Calculated properties

Calculations on oxygen vacancy with incorporated hydrogen near the interface of amorphous SiO2 on amorphous InGaZnO4, model 2 (d_int = 3.2 Å (in a-InGaZnO4, from interface #1)) with HISS (remark: one site in one model; a nearby site is lower; a lower state of another sort isn't counted; a lower structure may be missing; the passivant doesn't stay bonded at the defect; includes a wider rearrangement of the stack; an unsure charge correction; not checked against measurements) yield a passivation reaction energy (negative if exothermic) exchanging atoms with H2 molecules (Fermi level at mid-gap of amorphous InGaZnO4) of -3.49 eV.